Computed values

| formula | case | theory | remark | (+4/+3) charge transition level above the VBM of amorphous In$_2$O$_3$ [eV] | (+3/+2) charge transition level above the VBM of amorphous In$_2$O$_3$ [eV] |
|---|---|---|---|---|---|
| vacant O site with 2 N occupying 2 adjacent O sites, near the amorphous HfO$_2$/amorphous In$_2$O$_3$ interface | 2.4 Å deep in a-In$_2$O$_3$, measured from interface 1 | TASK | one site in one model; the glass itself may hold the carrier; a nearby site is lower; a lower state of another sort isn't counted; the same calculation in HSE06 missed its lab check | 0.34 | 0.80 |